Y2CoNiC (No. 123) / DFT (r2SCAN) / largest spin moment within a sphere 0.93 μB
Sc2MnFeGe2C (No. 8) / DFT (r2SCAN) / largest spin moment within a sphere 2.23 μB